Computed values

Calculations on In (P63/m) with PBEsol yield a density of states within about 0.4 eV of the Fermi level of 0.483 states/eV per atom.